wurtzite BeO, Asᵢ, net charge +3 e; DFT-r2SCAN; shortest As–Be interatomic distance: 2.11 Å; radial force constant of the shortest As–Be pair: 9.0 eV/Å²